Calculated properties

Q: What does r²SCAN+U give for KZnFeF6 (Imma, no. 74)?
A: The V/N is 15.4 A^3/atom.

Task: estimate the DFT-r2SCAN result for LaPd2PtP (P4/nmm, no. 129).
Answer: intraband plasma frequency 3.43 eV, rms Fermi velocity ⟨v_F²⟩^(1/2) 4.69 ×10⁵ m/s, figure of merit ρ0λ 20.8 ×10⁻¹⁶ Ω m², min. plasma freq. 3.23 eV, maximum plasma frequency 3.80 eV and ρλ along the most favorable axis 18.6 ×10⁻¹⁶ Ω m²

Task: estimate the r²SCAN+rVV10 result for Y6C2Bi3 (I4/mmm).
Answer: V/N 26.2 A^3/atom

Q: What does DFT-HSE06 give for AgPdAsO6 (P-31c, no. 163)?
A: The max abs(m) in Ag atomic spheres is 0.77 Bohr magnetons and the max abs(m) in O atomic spheres is 0.14 Bohr magnetons.

Q: What does DFT-HSE06 give for aluminum orthotantalate (Cmmm, no. 65)?
A: The calculated smallest direct gap is 3.49 eV, the calculated fundamental gap including spin–orbit effects is 3.50 eV and the calculated lowest direct bandgap including spin-orbit interaction is 3.50 eV.

Task: estimate the r²SCAN+rVV10 result for SrCu2F8 (C2/m, no. 12).
Answer: V/N 13.7 A^3/atom

Q: What does r²SCAN+rVV10 shifted to the HSE06 gap give for C14H13Cl2NO3 (P-1)?
A: The refractive index at 589 nm for light polarized at 56° to a is 1.64, the refractive index at 589 nm for light polarized at 46° to a is 1.77 and the refractive index for 589 nm light polarised at an angle of 17° to the b-axis is 2.03.

Task: estimate the DFT-r2SCAN result for Sr2Pt3AuGa4 (P-4m2, no. 115).
Answer: reflectance at 450 nm 61 %, reflectance at 550 nm 65 %, reflectance at 633 nm 66 % and reflectance at 650 nm 65 %

Q: What does DFT-r2SCAN give for Rh4Zn3Ge (I4/mmm, no. 139)?
A: The avg. Bader charge (Rh) is -0.49 e, the avg. Bader charge (Zn) is 0.50 e and the avg. Bader charge (Ge) is 0.48 e.

Q: What does DFT-r2SCAN give for Mn2Ru (P63/mmc, no. 194)?
A: The V/N is 12.8 A^3/atom.

Task: estimate the DFT-r2SCAN result for Ta5Si3B (P63/mcm, no. 193).
Answer: elastic constant C11 447 GPa, elastic constant C12 138 GPa, elastic constant C13 136 GPa, elastic constant C33 404 GPa and elastic constant C44 140 GPa

Task: estimate the DFT-HSE06 result for YMnTeO6 (C2/c, no. 15).
Answer: calculated band-gap energy 3.20 eV

Task: estimate the r²SCAN+U+rVV10 result for KHgMnBr6 (P-31c, no. 163).
Answer: Br 4p PDOS per atom integrated over occupied states 5.5 and occupied Br 4p band center relative to the Fermi level -1.83 eV

Task: estimate the DFT-r2SCAN result for Ba2SrBiO6 (P21/c, no. 14).
Answer: electronic density of states N(EF) with SO coupling 0.44 per eV per atom

Task: estimate the DFT-r2SCAN result for SrPtZn2Al (Imm2, no. 44).
Answer: intraband plasma frequency 5.33 eV, rms Fermi velocity ⟨v_F²⟩^(1/2) 6.97 ×10⁵ m/s, figure of merit ρ0λ 13.1 ×10⁻¹⁶ Ω m², min. plasma freq. 4.00 eV, maximum plasma frequency 6.33 eV and ρλ along the most favorable axis 9.47 ×10⁻¹⁶ Ω m²

Q: What does DFT-r2SCAN give for La2RuAgC (P4/mmm, no. 123)?
A: The real relative permittivity (n² − k²) at 633 nm is -5.8 and the ε2 at 633 nm is 20.

Q: What does DFT-r2SCAN give for Ba5Ag3 (I4/mcm, no. 140)?
A: The Ba 5p PDOS per atom integrated over occupied states is 6.0, the occupied Ba 5p band center relative to the Fermi level is -14.66 eV, the Ag 4d PDOS per atom integrated over occupied states is 9.9 and the occupied Ag 4d band center relative to the Fermi level is -4.85 eV.

Q: What does DFT-r2SCAN give for yttrium selenide fluoride (P4/nmm, no. 129)?
A: The ∂Eg/∂p is -28.3 meV/GPa, the calculated band-gap deformation potential dE_g/d ln V is 2.79 eV, the calculated V(∂Eg^dir/∂V) is 2.79 eV and the bulk modulus B is 98.7 GPa.

Task: estimate the DFT-r2SCAN result for La4NiGa (P21/m).
Answer: V/N 30.0 A^3/atom

Q: What does r²SCAN+rVV10 give for K2TlPaS4 (P2/m)?
A: The minimum Pa–S interatomic distance is 2.55 angstrom, the minimum K–S interatomic distance is 3.07 angstrom and the minimum Tl–S interatomic distance is 3.09 angstrom.

Task: estimate the DFT-r2SCAN result for NbMn (Pm-3m).
Answer: avg. Bader charge (Nb) 0.74 e and avg. Bader charge (Mn) -0.74 e

Task: estimate the DFT-r2SCAN result for AgCu2TaS4 (I-42m).
Answer: principal EFG component Vzz at the Ag site 4.13 ×10²¹ V/m², EFG asymmetry parameter η at the Ag site 0.00, principal EFG component Vzz at the Cu site -0.43 ×10²¹ V/m², EFG asymmetry parameter η at the Cu site 0.00, absolute value of the nuclear quadrupole coupling constant of copper 2.27 MHz and highest zero-field quadrupole resonance frequency of the Cu nuclei 1.13 MHz

Task: estimate the r²SCAN+rVV10 result for KBiSnI6 (P312, no. 149).
Answer: mn* parallel to the (001) plane 0.97 m_0 and electron effective mass along c 1.1 m_0

Q: What does DFT-r2SCAN give for Sr2Pd3Si (R-3m, no. 166)?
A: The E_form is -0.68 eV atom⁻¹.

Task: estimate the DFT-r2SCAN result for CsTl2CdF5 (Immm, no. 71).
Answer: electron DOS effective mass 0.70 m_0, effective DOS Nc (T = 300 K) 1.5e+19 cm⁻³, energy separation to the next conduction band 0.28 eV, mh* 1.4 m_0, hole DOS effective mass 2.9 m_0 and Nv at 300 K 1.2e+20 cm⁻³

Task: estimate the DFT-r2SCAN result for BaCaAuZn (Amm2, no. 38).
Answer: CIELAB lightness L* 80, color coordinate a* -3, CIELAB b* 9 and CIE 1976 a,b chroma 10

Q: What does DFT-r2SCAN give for YIrZn (Pnma, no. 62)?
A: The electronic density of states N(EF) with SO coupling is 0.48 per eV per atom and the spin-orbit-corrected cohesive energy E_coh is 4.71 eV atom⁻¹.

Task: estimate the DFT-r2SCAN result for RbNpTiO5 (C2/c).
Answer: magnetic moment per atom 0.25 Bohr magnetons per atom

Q: What does DFT-r2SCAN give for La6CoZn2 (P-62m)?
A: The real relative permittivity (n² − k²) at 633 nm is -14 and the ε2 at 633 nm is 24.

Q: What does DFT-r2SCAN give for Y6CuSe3S2 (C2/m, no. 12)?
A: The average atomic basin volume of yttrium from Bader analysis is 16.0 Å3, the average atomic basin volume of copper from Bader analysis is 30.7 Å3, the average atomic basin volume of selenium from Bader analysis is 31.5 Å3 and the average atomic basin volume of sulfur from Bader analysis is 27.7 Å3.

Q: What does r²SCAN+rVV10 give for N2TeS2 (C2/m, no. 12)?
A: The conduction-band mass along the layers is 0.17 m_0, the electron DOS effective mass is 0.73 m_0, the effective DOS Nc (T = 300 K) is 1.6e+19 cm⁻³, the energy separation to the next conduction band is 0.86 eV, the mh* is 1.1 m_0 and the in-plane hole effective mass m*h,∥ is 0.70 m_0.

Task: estimate the DFT-r2SCAN result for SrAgO2 (P4/mmm, no. 123).
Answer: bulk modulus 106 GPa